Calculated properties

crystal  space group  case  theory  remark  result
hexagonal La2O3  -  Sb_La center, ground-state configuration in each charge state  DFT (r2SCAN)  not checked against measurements  lowest principal value of the elastic dipole (positive if it expands the crystal) (charge -2, Fermi level at the valence band top) 8.0 eV; middle principal value of the elastic dipole (positive if it expands the crystal) (charge -2, Fermi level at the valence band top) 17.5 eV; highest principal value of the elastic dipole (positive if it expands the crystal) (charge -2, Fermi level at the valence band top) 22.8 eV
the gas-phase dissociative electron attachment e⁻ + Ru(PhEt)(chd) → Ru(PhEt)⁻ + chd  -  PhEt: ethylbenzene, chd: 1,3-cyclohexadiene  r2SCAN-D4//ωB97X-D3(BJ)  not checked against measurements  thermochemical threshold energy at 0 K 3.09 eV
TiN(111) fully covered by NH groups sitting where the next N atoms would be  -  reaction N-H* + MoO2Cl2 → N-MoO2Cl* + HCl, lateral cell area 0.93 nm², under 10 Pa of gas  transition-state theory on r2SCAN+rVV10  this method missed its lab check on sticking probabilities; crowded by its periodic images; the adsorbed molecule is an ion  log10 of the net rate per site in s⁻¹, ignoring competing reactions (150 °C) -2.6; log10 of the net rate per site in s⁻¹, ignoring competing reactions (250 °C) -1.6; log10 of the net rate per site in s⁻¹, ignoring competing reactions (350 °C) -1.5; log10 of the net rate per site in s⁻¹, ignoring competing reactions (450 °C) -1.3
monoclinic Ga2O3  -  N_i center, μ_tot(q = +3) = 0 μB, μ_tot(q = +2) = 1 μB, q = +3 in a metastable atomic configuration  hybrid DFT (HSE06)  the same atoms are lower as another defect; the host also self-traps holes; such energies were too low in their lab check  vertical photoionization energy (hole release from charge +3) 2.90 eV
gaseous SiMe2(NEtMe)  -  name: (ethylmethylamido)dimethylsilicon  binary-encounter-Bethe (BEB) theory on Hartree-Fock orbitals with an ωB97M-V threshold  not checked against measurements  electron-impact ionization rate coefficient (Maxwellian electrons, kT = 2 eV) 1.1e-15 m³/s; electron-impact ionization rate coefficient (Maxwellian electrons, kT = 3 eV) 5.6e-15 m³/s; electron-impact ionization rate coefficient (Maxwellian electrons, kT = 5 eV) 2.9e-14 m³/s; electron-impact ionization rate coefficient (Maxwellian electrons, kT = 10 eV) 1.4e-13 m³/s
gaseous MoCl5  -  -  ωB97M-V//PBE0-D3(BJ)  -  ground-state spin multiplicity 2
Si(100)-(2×1) slab with one NH2 at the same end of every dimer in a row and one H at the opposite end  -  surface Si atom (bonded to H and 3 Si; 1.7 Å below the surface's top heavy atom; one of 4 alike)  HSE06 ΔSCF on r2SCAN+rVV10 geometries  -  core-level Si 2p3/2 binding energy (from the vacuum level, calibrated to one measured line) 103.63 eV; core-level Si 2p3/2 binding-energy shift (relative to the substrate's own line) 0.27 eV
reaction between adsorbed cyclo[C(CH(CH3)2)CHCC(CH3)(O)CHCH] and adsorbed O that yields adsorbed cyclo[C(CH(CH2)(CH3))CHCC(CH3)(O)CHCH] and OH on Ru(10-15)  -  -  optB88-vdW//rev-vdW-DF2  the same calculation in rev-vdW-DF2 missed its lab check  activation barrier from the separately adsorbed reactants 1.45 eV
HCl(ads) on CoSi(100) with Co/Si termination  -  -  rev-vdW-DF2  this method missed its lab check  adsorption energy (negative if bound) -0.47 eV
MIM capacitor stack with an amorphous HfO2 dielectric and TiN(001) electrodes  -  interface-2  LAK  one small model of the interface; the same calculation in HSE06 failed its lab check on electron barriers  hole barrier from the Fermi level to the oxide's VBM 3.86 eV
two H sitting in one O vacancy of amorphous In-Ga-Zn oxide having In:Ga:Zn = 1:3:2  -  average over sites  DD-PBE0 + transition-state theory with r2SCAN prefactors  a learned potential made the glass; not checked against measurements  log10 of the lowest-barrier hop's rate per second (charge 0, from two H on metals to H2, at 100 °C) -5.3; log10 of the lowest-barrier hop's rate per second (charge 0, from two H on metals to H2, at 250 °C) 0.1; log10 of the lowest-barrier hop's rate per second (charge 0, from two H on metals to H2, at 400 °C) 3.2
decomposition of surface-bound SiCl2 to surface-bound SiCl and Cl on Rh(111) with 15.9 coadsorbed Si atoms per nm²  -  A = 1.01 nm²  r2SCAN+rVV10//rev-vdW-DF2  not checked against measurements; the slab's lower magnetic state isn't used  reaction energy (each species adsorbed separately) 0.00 eV
hydrogen-terminated Si-face 4H-SiC(0001) surface (one H on each surface Si)  -  gain peak (mostly the antisymmetric deformation of CH3 bonded to Si) in the infrared difference spectrum (after less before, reacting groups only, field normal to the surface, 20 cm-1 line width) of the step Si-H* + SiMe3(NMe2) → Si-SiMe3* + HNMe2, simulation cell of 1.0 nm²  r2SCAN+rVV10  not checked against measurements; the product may have lower forms  infrared intensity gained (per cell, as that of one line of the same height) 3.7 km/mol
Ru_6 cluster on the clean α-MoO3(010) surface  -  without surface reaction  rev-vdW-DF2  the same calculation in r2SCAN+rVV10 missed its lab check  energy of the heaped or upright form less the flat-lying form -0.73 eV
gaseous GeCl3⁺  -  singlet, cation of: trichlorogermyl radical  ωB97X-D3(BJ)  -  Ge-Cl distance (center to ligand) 2.038 Å; Cl-Ge-Cl angle 120 degrees
gas-phase reaction NiCl2(OH2) → NiCl2 + H2O  -  -  r2SCAN-D4//PBE0-D3(BJ)  this method missed its lab check  bond dissociation enthalpy at 298 K 74.2 kJ/mol
adsorbate-free Cu(100) surface  -  ordered monolayer of the phosphonic acid C12H27O3P (R-PO(OH)2 → RPO3H* + ½ H2, R = dodecyl), areal density 4.51 nm⁻², 2-molecule supercell  optB88-vdW on rev-vdW-DF2 geometries  not checked against measurements  reaction energy per molecule (from the uncoated surface and the gas, negative if favourable) -3.23 eV
m-HfO2  -  Hg_Hf center, total magnetic moment 1 μB for q = +1 and 0 μB for q = 0  hybrid DFT (HSE06)  such values missed their lab check  emission width at 0 K (electron capture at charge +1) 0.45 eV
tetragonal IrO2  P42/mnm  Ru_i center  DFT (r2SCAN)  -  Bader charge of Ru 1.34 e; magnetic moment of Ru 0.0 μB; relaxation volume 13.1 Å³; shortest Ru-O distance 1.99 Å; shortest Ru-Ir distance 2.44 Å
low quartz (SiO2)  -  Al_Si–N_O, charge +1, spin 1/2, about C1 symmetry, nucleus: N with 1 O at 1.34 Å, 1 Si at 1.82 Å and 1 Al at 1.92 Å, part of the defect and with the most spin  hybrid DFT (HSE06)  the sign means little, as η is near 1  quadrupole coupling eQVzz/h of ¹⁴N -5.26 MHz; field-gradient asymmetry η 0.96
a-WO3 with 4.1 OH/nm² (W native oxide model)  -  inhibitor layer of butylphosphonic acid (bound by BuPO3H2 + OH* → PC4H10O3* + H2O), supercell area of 1.46 nm²  optB88-vdW//r2SCAN+rVV10  r2SCAN+rVV10 missed its lab check on layers' densities and losses; one more molecule would fit; one patch of a glass that a learned potential made  saturation coverage (until sites run out or further molecules gain over 0.6 eV less than the first) 1.4 molecules per nm²
amorphous Si3N4 film surface with NH2 and NH site densities of 4.3 and 4.3 nm⁻², respectively  -  reaction [C6H4N3]* + MoO2Cl2 → Cl* + [C6H4N3]MoO2Cl at a full inhibitor layer of benzotriazole (bound by benzotriazole + NH2* → C6H4N3* + NH3; 3.4 per nm²), less one molecule per cell,, supercell area of 1.16 nm²  optB88-vdW//r2SCAN+rVV10  not checked against measurements; its edge-sharing tetrahedra may be unusually reactive; one patch of a glass that a learned potential made; the slab has a lower form  reaction energy (from the separated reactants to the adsorbed products) -0.38 eV; reaction energy (from the separated reactants to the separated products) 0.63 eV
amorphous TiO2 with 4.1 OH per nm²  -  reaction O-H* + HfCp2Me2 → O-Hf(C5H5)Me2* + CpH (HfCp2Me2 = bis(cyclopentadienyl)dimethylhafnium), 1.46 nm² cell, gas at 10 Pa  transition-state theory on r2SCAN+rVV10  this method missed its lab check on sticking probabilities; one patch of a glass that a learned potential made; with estimated vibrations  log10 of the prefactor of the reaction from the adsorbed state in s⁻¹ (250 °C) 11.8; log10 of the rate constant of the reaction from the adsorbed state in s⁻¹ (250 °C) 1.3
Ti(N(CH3)2)3(ads) on Al3Ti(110) (Al termination)  -  -  rev-vdW-DF2  this method missed its lab check  formation energy (against Ti(s), CH4(g), NH3(g) and H2(g)) 2.16 eV
gas-phase ion-pair formation e⁻ + SiMe2(OH) → SiMe(OH)⁺ + CH3⁻ + e⁻  -  -  PBE0-D3(BJ)//ωB97X-D3(BJ)  not checked against measurements  thermochemical threshold energy at 0 K 10.44 eV
pseudomorphic Ti on clean TaC(100)  -  -  r2SCAN+rVV10  this method missed its lab check on wetting  energy per atom to add monolayer 1 from the unstrained bulk metal (negative if it wets) -0.11 eV; energy per atom to add monolayer 2 from the unstrained bulk metal -0.20 eV; energy per atom to add monolayer 3 from the unstrained bulk metal 0.16 eV; change in surface energy from the first monolayer, against the bulk metal -0.18 J/m²; binding energy per atom of the first monolayer against free atoms (positive if bound) 4.98 eV
wurtzite AlN with Mg on 8.33% of the cation sites and O on 8.33% of the anion sites  -  no applied stress, one quasirandom Al44Mg4N44O4 supercell, single-domain homogeneous reversal by way of the h-BN-type structure  DFT (PBEsol)  -  spontaneous polarization (half the charge switched along c) 127.5 μC/cm²
Hf on Mo's site beside an adatom of H in free-standing monolayer 2H-MoS2  -  -  r2SCAN+rVV10  the same atoms are lower as another defect; a lower bound, as the guest's own compounds aren't counted; not checked against measurements  formation energy when neutral (Mo-rich, with Hf from hcp Hf and H from H2 gas) -0.20 eV; formation energy when neutral (S-rich, with Hf from hcp Hf and H from H2 gas) -2.98 eV
Cu2O(100) slab with 5.6 bridge-bonded OH per nm² (native Cu oxide model)  -  reaction MoOCl4 → MoOCl3* + Cl*, supercell area of 1.43 nm²  r2SCAN+rVV10  -  Mo-O distance at the transition state (a bond that the reaction forms) 2.13 Å; Cl-Cu distance at the transition state (a bond that the reaction forms) 2.51 Å; Mo-Cl distance at the transition state (a bond that the reaction breaks) 3.43 Å; lower bound on the transition state's imaginary frequency 52 cm-1
MoF* → Mo* + F* on Mo(111)  -  -  RPBE//rev-vdW-DF2  -  activation barrier from the adsorbed reactant 0.42 eV
gas-phase reaction PMe2(NMe2) → PMe2 + NMe2  -  -  CCSD(T)//PBE0-D3(BJ)  not checked against measurements  bond dissociation enthalpy at 298 K 292.8 kJ/mol
amorphous indium-zinc oxide (1:2 In:Zn)  -  Zn atom (bonded to 4 O at 1.89 to 2.11 Å), quenched, defect-free, sample ID 2  r2SCAN with semicore states  such values missed their lab check; a learned potential made the glass  quadrupole coupling C_Q of ⁶⁷Zn 28.8 MHz